DFT results

compound	symmetry	system	functional	remark	result
alpha-Al2O3	No. 167	C_O-N_O pair, minimum-energy configuration at every charge state	DD-r²SCAN	not checked against measurements	lowest principal value of the elastic dipole (positive if it expands the crystal) (charge -1, Fermi level at the valence band top) -3.4 eV; middle principal value of the elastic dipole (positive if it expands the crystal) (charge -1, Fermi level at the valence band top) 19.5 eV; highest principal value of the elastic dipole (positive if it expands the crystal) (charge -1, Fermi level at the valence band top) 23.8 eV
α-quartz SiO2	No. 154	As_Si-Ga_Si pair, minimum-energy configuration at every charge state	HSE06 hybrid DFT	the supercell may bias an open shell's anisotropy; not checked against measurements	lowest principal value of the elastic dipole (positive if it expands the crystal) (charge +1, Fermi level at the valence band top) -3.7 eV; middle principal value of the elastic dipole (positive if it expands the crystal) (charge +1, Fermi level at the valence band top) 1.0 eV; highest principal value of the elastic dipole (positive if it expands the crystal) (charge +1, Fermi level at the valence band top) 3.3 eV